Relaxed structures from a DFT study of the ligand transfer F* + SiCl4 → Cl* + SiFCl3, which hands Cl to a top Mg atom (originally bonded to 5 F) on MgF2(110)

They can include metastable forms and reference structures, such as a clean host or a free molecule. Learned potentials proposed many of the starting structures, and made any amorphous part.

A slab (Cl4F96Mg48Si), relaxed in r2SCAN+rVV10 with the first 40 atoms held:
149
Lattice="13.0206 0 0 6.5103 12.1487 0 0 0 27.5" pbc="T T F"
F 0.002 -0.001 6
F 6.512 -0.001 6
F 6.512 3.036 6
F 13.023 3.036 6
F 6.512 6.074 6
F 13.022 6.073 6
F 6.512 9.111 6
F 13.022 9.111 6
Mg 6.51 1.518 7.135
Mg 13.02 1.518 7.135
Mg 6.51 4.555 7.135
Mg 13.02 4.555 7.135
Mg 6.51 7.592 7.135
Mg 13.02 7.592 7.135
Mg 6.51 10.629 7.135
Mg 13.02 10.629 7.135
F 2.028 1.517 7.167
F 4.482 1.518 7.162
F 8.538 1.517 7.167
F 10.992 1.518 7.162
F 4.481 4.555 7.162
F 8.538 4.554 7.167
F 10.992 4.554 7.162
F 15.048 4.555 7.167
F 4.481 7.592 7.162
F 8.538 7.591 7.167
F 10.992 7.591 7.162
F 15.048 7.592 7.167
F 8.538 10.629 7.167
F 10.992 10.629 7.162
F 15.048 10.629 7.167
F 17.503 10.629 7.162
Mg 3.255 -0.001 7.346
Mg 9.765 -0.001 7.346
Mg 3.255 3.036 7.346
Mg 9.765 3.036 7.346
Mg 3.255 6.074 7.346
Mg 9.765 6.073 7.346
Mg 9.765 9.11 7.346
Mg 16.275 9.111 7.346
F 6.508 6.073 8.55
F 13.019 6.074 8.55
F 6.509 9.111 8.55
F 13.02 9.111 8.55
F -0.001 -0.001 8.55
F 6.508 -0.001 8.55
F 6.508 3.036 8.55
F 13.02 3.037 8.55
F 3.256 0.005 9.266
F 9.765 -0.001 9.258
F 3.255 3.03 9.266
F 9.765 3.036 9.258
F 3.256 6.068 9.257
F 9.765 6.072 9.257
F 9.766 9.116 9.257
F 16.276 9.112 9.257
Mg -0.002 -0.001 10.531
Mg 6.509 -0.001 10.531
F 1.296 1.518 10.544
F 5.214 1.518 10.543
F 7.809 1.518 10.531
Mg 9.765 1.518 10.529
F 11.72 1.518 10.528
Mg 6.51 3.037 10.531
Mg 13.019 3.037 10.532
Mg 3.256 4.55 10.54
F 5.214 4.556 10.537
F 7.809 4.556 10.532
Mg 9.765 4.554 10.53
F 11.72 4.557 10.529
F 14.318 4.555 10.538
Mg 6.51 6.074 10.532
Mg 13.02 6.074 10.532
F 5.212 7.593 10.531
F 7.809 7.592 10.53
Mg 9.765 7.591 10.524
F 11.722 7.591 10.53
F 14.319 7.592 10.53
Mg 16.276 7.593 10.524
Mg 6.511 9.111 10.533
Mg 13.02 9.11 10.532
F 7.808 10.63 10.538
Mg 9.766 10.635 10.541
F 11.724 10.628 10.537
F 14.32 10.629 10.532
Mg 16.275 10.63 10.531
F 18.23 10.628 10.53
Mg 3.254 1.518 10.562
F 9.765 0 11.806
F 3.261 3.045 11.827
F 9.765 3.035 11.806
F 9.765 6.073 11.805
F 16.276 6.084 11.796
F 9.765 9.1 11.796
F 16.275 9.111 11.805
F 9.772 12.139 11.827
F 6.526 3.038 12.516
F 12.993 3.043 12.512
F 6.517 6.079 12.518
F 13.011 6.078 12.518
F 6.502 9.106 12.518
F 13.029 9.105 12.518
F 13.036 12.146 12.515
F 19.503 12.141 12.513
Mg 9.767 -0.001 13.716
Mg 9.765 3.036 13.716
Mg 3.258 6.079 13.702
Mg 9.764 6.072 13.715
Mg 9.767 9.105 13.702
Mg 16.273 9.112 13.715
F 2.009 1.517 13.823
Mg 3.25 3.037 13.762
Mg 9.763 12.147 13.762
F 4.491 1.519 13.889
Mg 6.507 1.518 13.913
F 8.538 1.517 13.911
F 10.991 1.518 13.91
Mg 13.023 1.517 13.915
F 4.488 4.572 13.875
Mg 6.506 4.557 13.926
F 8.537 4.553 13.907
F 10.99 4.555 13.91
Mg 13.019 4.556 13.924
F 15.04 4.576 13.874
F 4.483 7.596 13.905
Mg 6.51 7.593 13.934
F 8.538 7.589 13.905
F 10.993 7.588 13.905
Mg 13.02 7.591 13.935
F 15.049 7.594 13.905
Mg 6.51 10.628 13.925
F 8.53 10.608 13.876
F 10.999 10.611 13.873
Mg 13.017 10.627 13.925
F 15.047 10.632 13.907
F 17.501 10.628 13.911
F 0.009 0.001 15.064
F 6.501 0.002 15.065
F 6.504 3.034 15.065
F 13.031 3.034 15.062
F 6.511 6.071 15.072
F 13.022 6.07 15.072
F 6.513 9.113 15.073
F 13.021 9.113 15.072
Cl 3.054 3.178 16.497
Cl 9.579 12.007 16.497
Si 3.667 1.521 17.534
Cl 5.642 1.529 17.783
Cl 2.693 1.516 19.293

A slab (Cl4F96Mg48Si), relaxed in r2SCAN+rVV10 with the first 40 atoms held:
149
Lattice="13.0206 0 0 6.5103 12.1487 0 0 0 27.5" pbc="T T F"
F 0.002 -0.001 6
F 6.512 -0.001 6
F 6.512 3.036 6
F 13.023 3.036 6
F 6.512 6.074 6
F 13.022 6.073 6
F 6.512 9.111 6
F 13.022 9.111 6
Mg 6.51 1.518 7.135
Mg 13.02 1.518 7.135
Mg 6.51 4.555 7.135
Mg 13.02 4.555 7.135
Mg 6.51 7.592 7.135
Mg 13.02 7.592 7.135
Mg 6.51 10.629 7.135
Mg 13.02 10.629 7.135
F 2.028 1.517 7.167
F 4.482 1.518 7.162
F 8.538 1.517 7.167
F 10.992 1.518 7.162
F 4.481 4.555 7.162
F 8.538 4.554 7.167
F 10.992 4.554 7.162
F 15.048 4.555 7.167
F 4.481 7.592 7.162
F 8.538 7.591 7.167
F 10.992 7.591 7.162
F 15.048 7.592 7.167
F 8.538 10.629 7.167
F 10.992 10.629 7.162
F 15.048 10.629 7.167
F 17.503 10.629 7.162
Mg 3.255 -0.001 7.346
Mg 9.765 -0.001 7.346
Mg 3.255 3.036 7.346
Mg 9.765 3.036 7.346
Mg 3.255 6.074 7.346
Mg 9.765 6.073 7.346
Mg 9.765 9.11 7.346
Mg 16.275 9.111 7.346
F 6.505 -0.001 8.549
F 13.017 -0.001 8.549
F 6.505 3.036 8.549
F 6.505 6.073 8.549
F 13.016 6.074 8.55
F 6.506 9.111 8.549
F 13.016 9.111 8.55
F 13.017 3.036 8.55
F 3.262 0.007 9.261
F 3.263 3.036 9.268
F 9.774 3.036 9.258
F 3.262 6.065 9.261
F 9.774 6.075 9.258
F 9.773 9.11 9.257
F 16.283 9.111 9.257
F 16.284 12.147 9.258
F 1.3 1.517 10.53
F 5.216 1.519 10.549
F 7.814 1.515 10.518
Mg 9.769 1.517 10.53
F 11.725 1.517 10.54
Mg 6.517 3.036 10.529
Mg 13.026 3.036 10.533
F 5.216 4.554 10.55
F 7.814 4.557 10.518
Mg 9.769 4.556 10.53
F 11.725 4.555 10.54
F 14.32 4.555 10.53
Mg 6.514 6.074 10.53
Mg 13.025 6.074 10.531
F 5.214 7.593 10.539
F 7.813 7.593 10.521
Mg 9.768 7.593 10.532
F 11.725 7.593 10.542
F 14.32 7.594 10.522
Mg 16.277 7.59 10.526
Mg 6.514 9.11 10.532
Mg 13.024 9.112 10.532
F 7.81 10.627 10.522
Mg 9.767 10.631 10.526
F 11.725 10.629 10.539
F 14.323 10.628 10.521
Mg 16.279 10.629 10.532
F 18.235 10.628 10.541
Mg 6.515 12.147 10.53
Mg 13.024 12.147 10.53
Mg 3.258 1.525 10.555
Mg 3.258 4.548 10.555
F 9.763 -0.001 11.806
F 3.236 3.036 11.844
F 9.761 3.036 11.804
F 9.763 6.073 11.806
F 16.264 6.086 11.804
F 9.759 9.112 11.805
F 16.269 9.109 11.805
F 9.753 12.136 11.804
F 6.561 3.036 12.507
F 13.031 3.036 12.517
F 6.544 6.084 12.512
F 13.034 6.077 12.516
F 6.53 9.11 12.517
F 13.04 9.112 12.517
F 6.525 12.144 12.515
F 13.054 12.138 12.512
Mg 9.771 3.036 13.714
Mg 3.268 6.074 13.714
Mg 9.777 6.074 13.718
Mg 9.767 9.113 13.716
Mg 16.277 9.109 13.716
Mg 9.778 12.147 13.714
Mg 16.287 12.147 13.718
F 4.509 1.5 13.821
Mg 3.269 3.036 13.796
F 4.509 4.573 13.819
F 2.034 1.501 13.922
Mg 6.521 1.515 13.911
F 8.55 1.516 13.917
F 11.003 1.521 13.889
Mg 13.032 1.513 13.921
Mg 6.521 4.558 13.91
F 8.55 4.556 13.917
F 11.003 4.551 13.89
Mg 13.032 4.558 13.922
F 15.055 4.572 13.921
F 4.491 7.597 13.892
Mg 6.518 7.59 13.933
F 8.548 7.59 13.919
F 10.999 7.598 13.886
Mg 13.026 7.596 13.927
F 15.055 7.589 13.92
Mg 6.515 10.624 13.925
F 8.544 10.632 13.92
F 11.001 10.625 13.892
Mg 13.029 10.631 13.934
F 15.058 10.631 13.919
F 17.509 10.623 13.885
F 6.504 0.006 15.064
F 6.492 3.037 15.05
F 13.032 3.036 15.062
F 6.503 6.066 15.064
F 12.988 6.078 15.066
F 6.511 9.111 15.07
F 13.021 9.111 15.07
F 19.495 12.142 15.064
Cl 3.813 3.048 16.484
Cl 1.192 1.347 17.567
Cl 14.182 4.687 17.594
Si 2.257 3.024 17.846
Cl 3.122 3.018 19.67

A slab (Cl4F96Mg48Si), relaxed in r2SCAN+rVV10 with the first 40 atoms held:
149
Lattice="13.0206 0 0 6.5103 12.1487 0 0 0 27.5" pbc="T T F"
F 0.002 -0.001 6
F 6.512 -0.001 6
F 6.512 3.036 6
F 13.023 3.036 6
F 6.512 6.074 6
F 13.022 6.073 6
F 6.512 9.111 6
F 13.022 9.111 6
Mg 6.51 1.518 7.135
Mg 13.02 1.518 7.135
Mg 6.51 4.555 7.135
Mg 13.02 4.555 7.135
Mg 6.51 7.592 7.135
Mg 13.02 7.592 7.135
Mg 6.51 10.629 7.135
Mg 13.02 10.629 7.135
F 2.028 1.517 7.167
F 4.482 1.518 7.162
F 8.538 1.517 7.167
F 10.992 1.518 7.162
F 4.481 4.555 7.162
F 8.538 4.554 7.167
F 10.992 4.554 7.162
F 15.048 4.555 7.167
F 4.481 7.592 7.162
F 8.538 7.591 7.167
F 10.992 7.591 7.162
F 15.048 7.592 7.167
F 8.538 10.629 7.167
F 10.992 10.629 7.162
F 15.048 10.629 7.167
F 17.503 10.629 7.162
Mg 3.255 -0.001 7.346
Mg 9.765 -0.001 7.346
Mg 3.255 3.036 7.346
Mg 9.765 3.036 7.346
Mg 3.255 6.074 7.346
Mg 9.765 6.073 7.346
Mg 9.765 9.11 7.346
Mg 16.275 9.111 7.346
F 6.508 0.001 8.544
F 13.019 3.045 8.527
F 13.019 6.074 8.541
F 13.019 9.102 8.527
F 6.509 12.146 8.544
F 6.508 3.038 8.552
F 6.508 6.074 8.557
F 6.508 9.109 8.552
F 3.257 -0.001 9.253
F 9.767 -0.001 9.253
F 3.248 3.056 9.264
F 9.774 3.055 9.264
F 9.785 6.073 9.279
F 16.259 6.074 9.28
F 9.775 9.091 9.264
F 16.269 9.091 9.264
Mg 6.51 0.011 10.527
F 1.303 1.502 10.492
Mg 3.26 1.52 10.521
F 5.214 1.523 10.527
F 7.807 1.523 10.525
Mg 9.762 1.519 10.521
F 11.718 1.502 10.494
Mg 6.511 3.044 10.539
Mg 13.021 3.01 10.469
F 5.212 4.559 10.545
F 7.809 4.558 10.543
Mg 13.021 6.074 10.492
F 5.212 7.589 10.545
F 7.809 7.589 10.543
Mg 6.511 9.103 10.539
Mg 13.021 9.138 10.469
F 7.807 10.624 10.526
Mg 9.761 10.627 10.521
F 11.718 10.645 10.494
F 14.323 10.645 10.492
Mg 16.28 10.628 10.521
F 18.235 10.624 10.527
Mg 6.51 12.137 10.526
Mg 3.258 4.569 10.582
Mg 9.763 4.568 10.58
F 11.733 4.551 10.555
F 14.309 4.551 10.553
Mg 6.51 6.074 10.553
Mg 9.763 7.579 10.58
F 11.733 7.596 10.555
F 14.309 7.596 10.554
Mg 16.279 7.579 10.582
F 3.255 -0.001 11.8
F 9.765 -0.001 11.8
F 3.264 3.014 11.807
F 9.756 3.014 11.808
F 9.755 9.132 11.808
F 16.286 9.134 11.808
F 3.266 6.074 11.882
F 9.754 6.073 11.88
F 13.021 2.921 12.424
F 13.021 9.227 12.424
F 6.511 0.014 12.514
F 6.513 3.047 12.527
F 6.513 6.073 12.541
F 13.02 6.073 12.504
F 6.513 9.1 12.527
F 6.511 12.133 12.514
Mg 13.021 4.439 13.647
Mg 13.022 7.708 13.645
Mg 3.256 -0.001 13.713
Mg 9.766 -0.001 13.713
Mg 3.259 3.036 13.721
Mg 9.761 3.035 13.722
F 11.058 4.521 13.731
F 14.984 4.52 13.726
F 11.058 7.625 13.729
F 14.984 7.628 13.725
Mg 9.762 9.112 13.722
Mg 16.28 9.111 13.721
F 2.025 1.516 13.908
F 4.483 1.512 13.9
Mg 6.51 1.53 13.939
F 8.539 1.511 13.901
F 10.997 1.516 13.907
Mg 13.021 1.481 13.924
Mg 9.818 6.073 13.891
Mg 16.223 6.074 13.897
Mg 6.511 10.617 13.939
F 8.539 10.635 13.901
F 10.997 10.631 13.907
F 15.045 10.631 13.908
F 17.504 10.635 13.9
Mg 13.022 10.665 13.925
F 4.453 4.547 13.961
F 8.57 4.548 13.963
Mg 6.51 4.562 13.964
F 4.453 7.6 13.961
Mg 6.51 7.585 13.964
F 8.57 7.599 13.963
F 13.021 3.089 14.961
F 13.026 6.073 15.035
F 13.02 9.057 14.961
F 6.51 0.007 15.077
F 6.512 3.032 15.08
F 6.511 6.073 15.094
F 6.512 9.114 15.081
F 6.511 12.139 15.077
Cl 10.747 6.076 16.436
Cl 15.318 6.075 16.42
Si 13.026 6.075 16.726
Cl 13.037 4.356 17.778
Cl 13.037 7.794 17.779

A slab (Cl4F96Mg48Si), relaxed in r2SCAN+rVV10 with the first 40 atoms held:
149
Lattice="13.0206 0 0 6.5103 12.1487 0 0 0 27.5" pbc="T T F"
F 0.002 -0.001 6
F 6.512 -0.001 6
F 6.512 3.036 6
F 13.023 3.036 6
F 6.512 6.074 6
F 13.022 6.073 6
F 6.512 9.111 6
F 13.022 9.111 6
Mg 6.51 1.518 7.135
Mg 13.02 1.518 7.135
Mg 6.51 4.555 7.135
Mg 13.02 4.555 7.135
Mg 6.51 7.592 7.135
Mg 13.02 7.592 7.135
Mg 6.51 10.629 7.135
Mg 13.02 10.629 7.135
F 2.028 1.517 7.167
F 4.482 1.518 7.162
F 8.538 1.517 7.167
F 10.992 1.518 7.162
F 4.481 4.555 7.162
F 8.538 4.554 7.167
F 10.992 4.554 7.162
F 15.048 4.555 7.167
F 4.481 7.592 7.162
F 8.538 7.591 7.167
F 10.992 7.591 7.162
F 15.048 7.592 7.167
F 8.538 10.629 7.167
F 10.992 10.629 7.162
F 15.048 10.629 7.167
F 17.503 10.629 7.162
Mg 3.255 -0.001 7.346
Mg 9.765 -0.001 7.346
Mg 3.255 3.036 7.346
Mg 9.765 3.036 7.346
Mg 3.255 6.074 7.346
Mg 9.765 6.073 7.346
Mg 9.765 9.11 7.346
Mg 16.275 9.111 7.346
F 13.018 -0.001 8.548
F 13.018 3.037 8.549
F 13.018 6.073 8.548
F 6.508 9.11 8.546
F 13.019 9.112 8.546
F 6.508 0.003 8.55
F 6.508 3.037 8.566
F 6.507 6.069 8.551
F 9.759 0.003 9.258
F 3.266 3.033 9.259
F 9.759 3.035 9.26
F 3.266 6.072 9.257
F 9.759 6.07 9.257
F 9.768 9.117 9.26
F 16.278 9.111 9.256
F 9.776 12.147 9.264
Mg 13.02 0.003 10.53
F 1.297 1.52 10.531
Mg 3.256 1.516 10.545
Mg 9.766 1.518 10.535
F 11.72 1.521 10.527
Mg 13.021 3.037 10.533
Mg 3.256 4.557 10.529
Mg 9.766 4.551 10.532
F 11.722 4.553 10.53
F 14.319 4.555 10.525
Mg 6.511 6.077 10.53
Mg 13.021 6.07 10.531
F 5.211 7.593 10.528
F 7.807 7.593 10.527
Mg 9.766 7.593 10.53
F 11.724 7.587 10.528
F 14.322 7.587 10.518
Mg 16.276 7.594 10.528
Mg 6.51 9.114 10.524
Mg 13.022 9.105 10.523
F 7.806 10.632 10.535
F 11.727 10.626 10.542
F 14.321 10.626 10.521
Mg 16.277 10.63 10.527
F 18.231 10.632 10.523
Mg 13.022 12.145 10.526
F 5.219 1.523 10.566
F 7.808 1.524 10.554
Mg 6.511 3.037 10.567
F 7.806 4.55 10.558
F 5.217 4.552 10.562
Mg 9.766 10.63 10.558
F 3.247 0.008 11.815
F 9.77 3.033 11.814
F 3.247 3.051 11.798
F 9.77 6.067 11.795
F 16.266 6.08 11.802
F 9.763 9.091 11.807
F 16.275 9.113 11.803
F 16.282 12.144 11.805
F 12.989 0.015 12.513
F 13.011 3.042 12.519
F 6.51 6.094 12.512
F 13.031 6.061 12.518
F 6.485 9.12 12.505
F 13.055 9.081 12.503
F 13.061 12.13 12.504
F 6.53 3.042 12.613
Mg 3.271 3.042 13.708
Mg 9.756 3.032 13.729
Mg 9.769 6.072 13.701
Mg 16.276 6.081 13.713
Mg 9.767 9.11 13.737
Mg 16.279 9.113 13.714
Mg 16.28 12.143 13.714
Mg 3.257 0 13.753
F 4.505 1.528 13.81
F 8.522 10.624 13.806
F 11.013 10.613 13.784
Mg 6.504 1.448 13.922
F 2.029 1.546 13.867
F 8.529 1.499 13.887
F 10.989 1.515 13.926
Mg 13.031 1.523 13.931
F 10.987 4.549 13.912
Mg 13.023 4.548 13.937
F 4.496 4.576 13.861
Mg 6.512 4.622 13.934
F 8.53 4.563 13.878
F 15.059 4.558 13.916
F 4.485 7.602 13.895
Mg 6.516 7.633 13.913
F 8.537 7.582 13.872
F 11.001 7.574 13.876
Mg 13.02 7.576 13.928
F 15.05 7.595 13.914
Mg 6.519 10.646 13.906
Mg 13.018 10.587 13.885
F 15.051 10.624 13.903
F 17.507 10.632 13.912
F 0.048 0 15.07
F 13.019 3.033 15.078
F 6.512 6.139 15.064
F 13.02 6.066 15.075
F 6.531 9.142 15.063
F 12.999 9.098 15.062
F 12.971 12.073 15.053
Cl 6.489 3.026 15.732
F 9.811 12.056 15.84
Cl 9.769 9.201 16.505
Si 9.853 11.131 17.154
Cl 11.569 11.493 18.09
Cl 8.235 11.573 18.228

A slab (Cl4F96Mg48Si), relaxed in r2SCAN+rVV10 with the first 40 atoms held:
149
Lattice="13.0206 0 0 6.5103 12.1487 0 0 0 27.5" pbc="T T F"
F 0.002 -0.001 6
F 6.512 -0.001 6
F 6.512 3.036 6
F 13.023 3.036 6
F 6.512 6.074 6
F 13.022 6.073 6
F 6.512 9.111 6
F 13.022 9.111 6
Mg 6.51 1.518 7.135
Mg 13.02 1.518 7.135
Mg 6.51 4.555 7.135
Mg 13.02 4.555 7.135
Mg 6.51 7.592 7.135
Mg 13.02 7.592 7.135
Mg 6.51 10.629 7.135
Mg 13.02 10.629 7.135
F 2.028 1.517 7.167
F 4.482 1.518 7.162
F 8.538 1.517 7.167
F 10.992 1.518 7.162
F 4.481 4.555 7.162
F 8.538 4.554 7.167
F 10.992 4.554 7.162
F 15.048 4.555 7.167
F 4.481 7.592 7.162
F 8.538 7.591 7.167
F 10.992 7.591 7.162
F 15.048 7.592 7.167
F 8.538 10.629 7.167
F 10.992 10.629 7.162
F 15.048 10.629 7.167
F 17.503 10.629 7.162
Mg 3.255 -0.001 7.346
Mg 9.765 -0.001 7.346
Mg 3.255 3.036 7.346
Mg 9.765 3.036 7.346
Mg 3.255 6.074 7.346
Mg 9.765 6.073 7.346
Mg 9.765 9.11 7.346
Mg 16.275 9.111 7.346
F 0 0 8.548
F 13.022 3.037 8.549
F 13.018 6.074 8.548
F 6.512 9.11 8.547
F 13.024 9.112 8.546
F 6.508 0.003 8.552
F 6.507 3.037 8.566
F 6.508 6.07 8.552
F 3.261 0.01 9.267
F 9.754 0.003 9.258
F 3.259 3.03 9.268
F 9.753 3.036 9.26
F 3.261 6.065 9.257
F 9.756 6.069 9.257
F 9.762 9.118 9.257
F 16.274 9.11 9.255
Mg 13.017 0.002 10.526
F 1.294 1.519 10.543
Mg 9.762 1.519 10.535
F 11.718 1.519 10.52
Mg 13.017 3.038 10.528
Mg 3.252 4.549 10.543
Mg 9.763 4.554 10.536
F 11.719 4.554 10.522
F 14.315 4.556 10.535
Mg 6.505 6.077 10.53
Mg 13.016 6.072 10.529
F 5.21 7.596 10.522
F 7.807 7.59 10.531
Mg 9.765 7.593 10.521
F 11.722 7.591 10.518
F 14.319 7.587 10.525
Mg 16.275 7.592 10.521
Mg 6.512 9.113 10.525
Mg 13.019 9.108 10.525
F 7.807 10.634 10.536
Mg 9.764 10.637 10.54
F 11.723 10.625 10.528
F 14.319 10.626 10.529
Mg 16.276 10.629 10.527
F 18.232 10.629 10.519
Mg 13.016 12.144 10.527
Mg 3.254 1.52 10.568
F 5.216 1.523 10.567
F 7.803 1.521 10.562
Mg 6.508 3.037 10.566
F 5.214 4.55 10.559
F 7.802 4.551 10.563
F 3.248 3.047 11.833
F 9.776 3.035 11.812
F 9.779 6.079 11.8
F 16.278 6.085 11.794
F 9.766 9.102 11.793
F 16.277 9.109 11.798
F 9.764 12.139 11.828
F 16.294 12.143 11.799
F 12.987 0.005 12.509
F 12.989 3.038 12.509
F 6.495 6.1 12.51
F 12.993 6.07 12.514
F 6.502 9.123 12.508
F 13.024 9.085 12.506
F 13.021 12.118 12.503
F 6.513 3.045 12.608
Mg 9.732 3.035 13.727
Mg 9.768 6.079 13.71
Mg 16.275 6.083 13.7
Mg 9.759 9.108 13.7
Mg 16.271 9.111 13.71
Mg 16.279 12.14 13.708
F 4.499 1.525 13.834
F 8.523 1.488 13.833
Mg 3.243 3.041 13.77
F 8.524 4.58 13.839
F 15.035 4.579 13.849
Mg 9.769 12.147 13.765
Mg 6.502 1.448 13.913
F 2.013 1.514 13.862
F 10.975 1.522 13.929
Mg 13.011 1.522 13.905
F 10.976 4.546 13.928
Mg 13.011 4.549 13.925
F 4.488 4.577 13.888
Mg 6.507 4.623 13.93
F 4.48 7.604 13.892
Mg 6.506 7.63 13.915
F 8.534 7.596 13.878
F 10.99 7.592 13.908
Mg 13.016 7.572 13.932
F 15.045 7.592 13.894
Mg 6.514 10.643 13.921
F 8.529 10.619 13.867
F 10.994 10.603 13.871
Mg 13.017 10.586 13.904
F 15.047 10.622 13.884
F 17.503 10.627 13.906
F 13.003 12.083 15.049
F 0.014 0.014 15.06
F 13.039 3.028 15.063
F 6.511 6.137 15.062
F 13.024 6.058 15.071
F 6.512 9.133 15.066
F 13.02 9.089 15.064
Cl 6.61 3.024 15.719
Cl 3.056 3.253 16.511
Cl 9.999 12.089 16.5
Si 2.697 1.521 17.52
Cl 0.762 1.281 17.901
F 3.505 1.613 18.858
